{"formula": "first intermediate formed when OH⁻ cleaves the Si-N bond of SiF3-NHSi(NH2)3 (a silicon nitride model cluster) in water", "case": "3 further explicit waters, etchant at 1 mol/L, associative path; at this point: adduct", "xc": "B3LYP-D4/C-PCM", "length of the Si–N bond to the leaving group [Å]": 1.725, "interatomic distance between Si and O in the new bond [Å]": 1.685, "angle between the newly bound group and the leaving group at the reaction center [°]": 123}
{"formula": "transition state of the gas-phase ligand exchange SiH3N(CH3)2 + SiH(CH3)3 → SiH4 + Si(CH3)3(N(CH3)2)", "case": "on the S = 0 spin surface", "xc": "ωB97X-D3(BJ)", "Si-N distance (breaking bond) [Å]": 1.83, "Mayer bond order (MBO) of the Si–N bond being broken": 0.78, "Si-H distance (breaking bond) [Å]": 1.65, "Mayer bond order (MBO) of the Si–H bond being broken": 0.57, "forming Si–H bond length [Å]": 1.84, "Mayer bond index for the forming Si-H bond": 0.33}